* orthorhombic osmium antimonide OsSb4 (C2221): PET-OMat-S (machine-learned potential) volume 26 Å3/atom